At the SCAN level, the beryllium lead zinc sulfide BePbZn2S4 in I-42m, tetragonal (remark: doubtful: it includes the strain energy of another functional's geometry) shows an E_f of -0.8 eV atom⁻¹.